Fe2Ga (space group P6222)
functional: r2SCAN meta-GGA
density ρ: 8.01 g/cm3
energy relative to competing phases: 38 meV/atom
crystal binding energy relative to isolated atoms: 4.14 eV/atom
DOS at the Fermi level: 0.29 per eV per atom

LiScAl2 (space group P4/mmm)
functional: r2SCAN+rVV10
net magnetization: 0.00 μ_B/atom

Yb2Au3Al5 (space group Cmc21)
functional: r2SCAN meta-GGA
volume per atom: 18.8 Å^3/atom

Na2CuO2 (space group Immm), temperature: 300
functional: Boltzmann equation in PET-OMat, on a structure that the potential relaxed and DFT didn't
remark: without scattering by spins
average phonon thermal conductivity at room temperature from Boltzmann transport with an ML potential: 10.07 W/mK
maximum directional lattice thermal conductivity κ_lat at room temperature (BTE with MLIP force constants): 17.30 W/mK
smallest principal value of the MLIP-based BTE lattice thermal conductivity tensor at room temperature: 6.21 W/mK
κ_ph anisotropy ratio (max/min, 300 K, MLFF + BTE): 2.79
MLIP-BTE average κ_lat at room temperature with no isotope scattering: 10.11 W/mK
lattice thermal conductivity along the a axis at room temperature from the Boltzmann transport equation with a machine learning interatomic potential: 6.69 W/mK

alpha-GeSe
functional: HSE06, on the structure from r2SCAN+rVV10
ε_∞ (HSE06): 12.29

HgGa2SiP4 (space group Pmn21), temperature: 300, grain: 50
functional: HSE06 hybrid DFT
c-axis lattice thermal conductivity at room temperature from the Boltzmann transport equation with HSE06: 12.31 W/mK
HSE06 lattice thermal conductivity for 50 nm grains normalized to the bulk value at room temperature: 24 %

NbSiO4 (space group I41/amd)
functional: r2SCAN meta-GGA
phonon mean free path at which the normalized cumulative κ_L reaches 0.5 (BTE with r2SCAN, T = 300 K): 56.0 nm
Γ_4ph/Γ_total of heat-carrying phonons at room temperature (r2SCAN, BTE): 5.0 %

Tl2O (space group P-3m1)
functional: HSE06+D3
remark: with a line 91% as strong at 298 cm⁻¹
frequency ω of the mode with the highest IR intensity at the HSE06 level: 137 cm⁻¹

Ba2AuP (space group P21/m)
functional: r2SCAN+rVV10
density ρ: 6.51 g/cm3
energy relative to competing phases: 57 meV/atom
crystal binding energy relative to isolated atoms: 3.99 eV/atom

HgCdS2 (space group I-42d), temperature: 300, grain: 50
functional: Boltzmann equation in PET-MAD, on a structure that the potential relaxed and DFT didn't
mean LTC in 50 nm grains at room temperature from Boltzmann transport calculations using a machine-learned force field: 0.53 W/mK

Ca3CdO (space group Pm-3m)
functional: DFT (PBEsol)
bulk modulus: 51 GPa

NiW2S4F2 (space group P-3m1)
functional: r2SCAN meta-GGA
ΔE_f: -1.32 eV/atom